Calculated properties

| Crystal | Symmetry | System | Theory | Remark | Work function [eV] |
|---|---|---|---|---|---|
| BaSr2Zn | - | (110)-oriented slab, ~8 Å thick, indexed on the ordered crystal's axes, outermost Ba replaced by K | optB88-vdW | - | 1.35 |
| Hf3AuCu2Zn3 | P-62m | (10-10) surface, 12.0 Å film | r2SCAN+SOC | - | 3.97 |
| Hf4O | - | (010)-oriented slab, ≈14 Å thick, Hf → Sn substitution at the outermost Hf sites | rev-vdW-DF2 | - | 4.41 |
| Y2OBr2 | - | neutral vacancy on the Br sublattice (4-fold site) in a sheet, 20-atom supercell | AM05 | doubtful | 3.59 |
| (11-20) hexagonal Sc2AsTe surface | P63/mmc, #194 | 7.8 Å thick film | PBEsol | - | 3.91 |
| Ti4NbN4 | I4/m | (100) surface, 13.3 Å film | PBEsol | - | 3.00 |
| hexagonal ZrTe2 (zirconium ditelluride) | P63mc, #186 | two-dimensional crystal, 1L nanosheet | LDA | doubtful | 5.12 |
| (100) orthorhombic YB surface | Cmcm, #63 | 5.3 Å thick film | PBEsol | - | 3.67 |
| (110) tetragonal MnAl4 surface | I4/m, #87 | 8.8 Å thick film | LDA | - | 4.26 |
| (0001) rhombohedral VMo4 surface | R-3m, #166 | 4.5 Å thick film | HSE06 | - | 3.62 |
| (100) orthorhombic SrNiGe2 surface | Cmmm, #65 | 4.1 Å thick film | PBEsol | doubtful: the cells may differ in a second way, such as a distortion that only some of them made, so their differences needn't come from the stated change | 3.32 |
| (10-10) hexagonal Ca3PdAl3Ge2 surface | P-62m, #189 | 18.0 Å thick film | TASK | - | 2.52 |
| (11-20) rhombohedral Sc2SbS surface | R3m, #160 | 9.3 Å thick film | HSEsol | - | 3.90 |
| (001) cubic Mo3Zn2N surface | P4132, #213 | 5.0 Å thick film | PBEsol | - | 4.24 |
| TaNb2W2Mo | - | (100) film, about 10 Å thick (on the ordered crystal's own axes) | PBEsol | - | 3.98 |
| FeCo4Ge | - | (100)-oriented slab, ~15 Å thick, indexed on the ordered crystal's axes, outermost Co replaced by Ir | r2SCAN | doubtful | 5.09 |
| (001) cubic WSTe surface | F-43m, #216 | 10.2 Å thick film | r2SCAN+SOC | - | 4.72 |
| Pt8PdAl2 | C2/m | (100) surface, 13.3 Å film | r2SCAN+SOC | - | 4.90 |
| (010) orthorhombic Pd4Au3 surface | Immm, #71 | 9.9 Å thick film | HSE06 | - | 5.17 |
| TaCo4Al5 | P4/mmm | (101) surface, 11.1 Å film | PBEsol | - | 4.15 |
| Ta6WMo5 | Immm | (001) surface, 20.3 Å film | HSE06 | - | 4.72 |
| (101) tetragonal CuInSn surface | P42/mmc, #131 | 7.3 Å thick film | vdW-DF-cx | - | 4.06 |
| (101) tetragonal Zr2BiO2 surface | I4/mmm, #139 | 3.5 Å thick film | HSE06 | - | 3.10 |
| HfZrTaSe6 | - | neutral Ta-on-Hf antisite defect in a sheet, 36-atom supercell | BLYP | - | 4.83 |